DFT results

InGaZnO4 in P2/m, Si on Ga's site next to interstitial O, Ga and Zn ordered in rows, charge -1, C1 symmetry by r2SCAN -> interatomic distance d_Si–O from the defect Si, averaged over 4 adjacent O atoms 1.692 angstrom, 2nd shortest O–Si bond length at the defect 1.695 angstrom, total spin magnetic moment 0 μ_B